Within DFT-r2SCAN, a complex of sodium incorporated on the copper sublattice and magnesium incorporated on the copper sublattice in cuprite Cu2O (charge +1) (remark: such values missed their lab check, which had only other elements) is found to have an initial-state Cu 2p core-level binding-energy shift relative to the perfect crystal (single atom 2.9 Å from the defect center, lower value of the 2 inequivalent sites at that distance) of 0.47 eV, a copper 2p initial-state chemical shift in binding energy, referenced to the perfect lattice and averaged over the 2 atoms in the higher-valued of 2 distinct sets lying 2.9 Å from the centre of the defect of 0.57 eV, a Cu 2p binding-energy shift from the defect-free crystal in the initial-state approximation (average of 2 atoms 3.4 Å from the defect center) of 0.38 eV, a defect-induced change in the 2p binding energy of one copper atom 4.2 Å from the center of the defect (initial-state model, relative to the perfect crystal) of 0.31 eV, a defect-induced change in the 2p binding energy of one copper atom 4.3 Å from the center of the defect (initial-state model, relative to the perfect crystal) of 0.28 eV and a defect-induced change in the 2p binding energy of one copper atom 4.7 Å from the center of the defect (initial-state model, relative to the perfect crystal) of -0.17 eV.